Calculated properties

formula; symmetry; case; functional; remark; result
cubic Zn2ZrMg; Fm-3m, #225; (110) facet, 16.1 Å slab; DFT-HSE06; -; calculated band gap 0.00 eV
tetragonal In2MgSr3; P4/mmm, #123; (110) facet, 8.6 Å slab; DFT-HSE06; -; work function 3.11 eV
trigonal NbZrHf2S8; P3m1, #156; As_S (site 1 of 8), site fraction 1/24; DFT-r2SCAN; -; density of states within about 0.4 eV of the Fermi level 0.284 states/eV per atom
AgSnBi; R-3m; -; DFT-r2SCAN; -; "lattice constant a 4.510 Å; lattice constant c 30.07 Å"
orthorhombic Li9SiGe2; Immm, #71; -; DFT (LDA); -; volume 13.9 Å³/atom
tetragonal RuCs2Cl4Br2; I4/mmm, #139; -; DFT-PBEsol; -; "elastic constant C13 8.45 GPa; elastic constant C33 15.73 GPa; elastic constant C44 7.25 GPa; highest zone-centre vibration of the computed cell 318.8 cm⁻¹; largest spin moment on one atom 1.303 μB; Poisson's ratio (Hill average) 0.276"
half-Heusler TiIrAs; F-43m; P substituting for As, 1 in 16; DFT-r2SCAN; -; "lattice constant a 5.893 Å; mean distance from the doped site to its 4 nearest neighbours 2.494 Å; change in volume per atom -0.414 %"
orthorhombic NiNbAs; Pnma, #62; (100) facet, 12.5 Å slab; DFT-PBEsol; -; density of states within about 0.2 eV of the Fermi level 0.687 states/eV per atom
In6NSb3As2; Cm; -; MS-PBEl; -; density of states within about 0.4 eV of the Fermi level 0.124 states/eV per atom
Sc2Fe3Ir; P63/mmc; Mn substituting for Fe, 1 in 18; DFT-r2SCAN; doubtful; "density of states within about 0.4 eV of the Fermi level 0.871 states/eV per atom; spin polarisation near the Fermi level -3.35 %; net spin moment of the cell 4.053 μB; largest spin moment on one atom 3.327 μB"
rhombohedral BiLi2CsBr6; R-3, #148; Ti_Bi, site fraction 1/4; DFT-PBEsol; -; "net spin moment of the cell 1 μB; largest spin moment on one atom 0.887 μB"
rhombohedral ZnCd3STe3; R3m, #160; Te_i^0, 32-atom supercell, referenced to the pure elements; DFT-r2SCAN; -; defect formation energy 1.68 eV
orthorhombic Ni3MnCa2As4; C222, #21; P_As (site 1 of 3), site fraction 1/12; DFT-r2SCAN; doubtful: it includes the strain energy of another functional's geometry; substitution energy -0.36 eV
tetragonal Ir2RuW3; P4/mmm, #123; (101) facet, 5.4 Å slab; DFT-r2SCAN; -; surface energy 3.08 J/m2
monoclinic AlGa3PAs3; Pc, #7; V_As^0 (next to 2 Al and 2 Ga), calculated in a cell of 32 atoms; DFT-PBEsol; -; calculated gap between filled and empty levels 0.000 eV
orthorhombic AlWO4; Cmmm, #65; B_O (next to 1 Al and 2 W), 25% B doping; r2SCAN+SOC; -; density of states within about 0.4 eV of the Fermi level 0.292 states/eV per atom
trigonal GaIn5N5Sb; P3m1, #156; V_N^0 (site 4 of 5), calculated in a cell of 36 atoms; DFT-PBEsol; -; density of states within about 0.4 eV of the Fermi level 0.172 states/eV per atom
orthorhombic GaInLa3; Fmmm, #69; -; DFT-PBEsol; -; energy of formation -0.47 eV/atom
Sc5PS4; Immm; -; HISS; -; density of states within about 0.2 eV of the Fermi level 0.379 states/eV per atom
pyrite-type SiN2; -; -; DD-RSH-CAM; -; "calculated widest gap near the Fermi level 7.530 eV; calculated gap between filled and empty levels 7.530 eV"
monoclinic AlAg; C2/m, #12; (100) facet, 12.2 Å slab; r2SCAN-L; doubtful: it includes the strain energy of another functional's geometry; surface energy 1.06 J/m2
monoclinic Cu2Co6Nb3Ta; Cm, #8; Cu_Nb^0 (next to 10 Co, 2 Cu, 3 Nb and 1 Ta), calculated in a cell of 36 atoms; DFT-HSE06; -; density of states within about 0.4 eV of the Fermi level 0.663 states/eV per atom
beta-AuTi3; Pm-3n, #223; Ta_Au, site fraction 1/8; r2SCAN+SOC; -; density of states within about 0.4 eV of the Fermi level 1.150 states/eV per atom
tetragonal Hg4CdTe5; I-4m2, #119; (100) facet, 4.6 Å slab; PET-OMAD-S+D3(BJ) (machine-learned potential); -; surface energy 0.36 J/m2
trigonal Al2In4As5Sb; P3m1, #156; Sb_i^0, 36-atom supercell, referenced to the pure elements; rMS-RPBEl; doubtful: it includes the strain energy of another functional's geometry; defect formation energy 2.54 eV
Sc6InS4; P21/m; -; DFT-HSE06; -; density of states within about 0.4 eV of the Fermi level 0.427 states/eV per atom
Zr4SnC2Sb; P-6m2; neutral Zr vacancy (site 1 of 2), 32-atom cell; BEEF-vdW; -; density of states within about 0.4 eV of the Fermi level 0.404 states/eV per atom
LaTaN2O; Pmc21; -; DFT-PBEsol; -; volume 13.1 Å³/atom
Ta5Se2; -; neutral Se vacancy in a sheet, 28-atom cell, Se-rich; DFT-r2SCAN; -; defect formation energy 2.53 eV
trigonal Ti3Si5C8; P3m1, #156; -; DFT-HSE06; -; "calculated widest gap near the Fermi level 1.388 eV; calculated gap between filled and empty levels 1.388 eV"
tetragonal La8Cd3Mg3Ge2; I4/mmm, #139; -; DFT-PBEsol; -; volume 28.2 Å³/atom
Bi2AuPtBa; -; (100)-oriented slab, thickness: approx. 10 Å, indexing: ordered cell, substitution: P for outermost Bi; DFT-HSE06; -; density of states within about 0.2 eV of the Fermi level 0.346 states/eV per atom